zinc-blende AlN by r²SCAN+rVV10 → bulk modulus K 212 GPa; vs expt.: AlN (P63mc): bulk modulus 201 GPa
hexagonal GeSb₂Te in P6₃mc by r²SCAN+rVV10 → bulk modulus K 30 GPa
rhombohedral NaAl₂TaN₄ in R3̄m by r2SCAN meta-GGA → bulk modulus K 161 GPa
monoclinic SiTe₂ in P2₁/c by r2SCAN meta-GGA → bulk modulus K 16 GPa
tetragonal ScNb₄Te₄ in I4/m by r²SCAN+rVV10 → bulk modulus K 97 GPa
AgGa3Sb2Te2 in P-4m2 by r²SCAN+rVV10 → bulk modulus K 52 GPa
rhombohedral ZnBe₄Te₅ in R3m by r2SCAN meta-GGA → bulk modulus K 57 GPa
YMg2Zr5CN7 in I4mm by r2SCAN meta-GGA → bulk modulus K 225 GPa
Al4Zr3O12 in P4/nbm by r2SCAN meta-GGA → bulk modulus K 181 GPa
rhombohedral Ba₃C₆NF₂ in R3m by r2SCAN meta-GGA → bulk modulus K 87 GPa
rhombohedral Hg₂CdZnBr₈ in R3m by r²SCAN+rVV10 → bulk modulus K 22 GPa
hexagonal ScTiN₂ in P6₃/mmc by r2SCAN meta-GGA → bulk modulus K 244 GPa
monoclinic Li₆BeO₄ in C2/c by r2SCAN meta-GGA → bulk modulus K 92 GPa
TbBeGe in P63/mmc by r2SCAN meta-GGA → bulk modulus K 96 GPa
tetragonal Li₃Mn₃Ge₂ in P4̄m2 by r2SCAN meta-GGA → bulk modulus K 63 GPa
hexagonal Y₂Tc₃Rh in P6₃/mmc by DFT (PBEsol) → bulk modulus K 178 GPa